Computed values

r2SCAN gives indium-site titanium (Ti<sub>In</sub>) (next to 3 As and 1 Sb) in In<sub>8</sub>As<sub>7</sub>Sb (P-4m2, no. 115) (1 in 16) a net spin moment of the cell of 0.926 μB and a largest spin moment on one atom of 0.813 μB. BLYP gives silicon-site nickel (Ni<sub>Si</sub>) in wadsleyite (Mg<sub>2</sub>SiO<sub>4</sub>) (1 in 4) a net spin moment of the cell of 4 μB and a largest spin moment on one atom of 1.989 μB. DD-r2SCANH predicts that B substituting for Zn (site 2 of 3) in Zn3S2Se (P21) (1 in 12) (remark: doubtful) has a net spin moment of the cell of 0.000 μB and a largest spin moment on one atom of 0.000 μB. r2SCAN gives gold-site nickel (Ni<sub>Au</sub>) (14-fold site) in Ca<sub>4</sub>Au<sub>3</sub>Sb (I4/mmm, no. 139) (1 in 12) (remark: doubtful) a net spin moment of the cell of 0.622 μB. HSE06 gives silver-site zinc (Zn<sub>Ag</sub>) (3-fold site) in Ca<sub>2</sub>RuAg<sub>3</sub>O<sub>6</sub> (C2/m, no. 12) (1 in 9) (remark: not the ground state) a net spin moment of the cell of 8 μB and a largest spin moment on one atom of 2.171 μB. Hartree-Fock predicts that oxygen-site arsenic (As<sub>O</sub>) (site 1 of 3) in α-LaB<sub>3</sub>O<sub>6</sub> (1 in 36) has a net spin moment of the cell of 1 μB and a largest spin moment on one atom of 0.306 μB. rMS-RPBEl gives As substituting for Se in YSeF (P-6m2) (5.56% As) a net spin moment of the cell of 0.999 μB and a largest spin moment on one atom of 0.271 μB. LDA gives a neutral tin-on-selenium antisite defect (Sn<sub>Se</sub>) (next to 3 Ca, 1 Mn and 2 Sn) in Ca<sub>2</sub>MnSnSe<sub>4</sub> (P2/m, no. 10) (32-atom cell) a net spin moment of the cell of 18 μB and a largest spin moment on one atom of 4.263 μB.